Task: estimate the GGA-PBEsol result for a (001) slab of ordered NiGe0.5Si0.5 (about 12 Å thick (on the ordered crystal's own axes), with Hf for the outermost Ge).
Answer: E_vac − EF 3.45 eV

Task: estimate the GGA-PBEsol result for the (10-10) surface of AuCuSn2 in P-3m1 (11.0 Å film).
Answer: E_vac − EF 4.40 eV

Q: What does GGA-PBE give for the (11-20) surface of delta-WN in P-6m2 (8.6 Å film)?
A: The E_vac − EF is 4.48 eV.
Measurements on WN (phase not stated) find a work function of 5 eV.

Task: estimate the r2SCAN meta-GGA result for the (11-20) surface of MoRu in P-6m2 (8.2 Å film).
Answer: E_vac − EF 4.15 eV

Q: What does r2SCAN meta-GGA give for the (110) surface plane of triiron silicide (Fe3Si) in Fm-3m (5.9 Å film)?
A: The E_vac − EF is 4.71 eV.

Task: estimate the GGA-PBE result for ordered Cd0.75Zn0.25O (010) in C2/m (4.9 Å film).
Answer: E_vac − EF 4.75 eV

Task: estimate the r2SCAN meta-GGA result for a (11-20) film of AsP (about 9 Å thick, with Si for the outermost As).
Answer: E_vac − EF 5.08 eV

Task: estimate the GGA-PBEsol result for the (100) surface plane of zirconium cobalt trihydride (ZrCoH3) in Cmcm (5.3 Å film).
Answer: E_vac − EF 3.75 eV

Task: estimate the GGA-PBE result for the (100) surface of VNbS4 in Cmmm (12.3 Å film).
Answer: E_vac − EF 5.01 eV

Task: estimate the PBEsol+D3(BJ) result for a Vac_{Bi}^{0} center (site 1 of 2) in a sheet of InBi2SbTe6 (20-atom cell) (remark: doubtful).
Answer: E_vac − EF 5.30 eV

Q: What does GGA-PBE give for a Bi_{Ti} center in a sheet of TiZrHfSe6 (1 in 4)?
A: The E_vac − EF is 5.60 eV.

Q: What does GGA-PBEsol give for PtSeTe (11-20) in P3m1 (9.8 Å film)?
A: The E_vac − EF is 4.76 eV.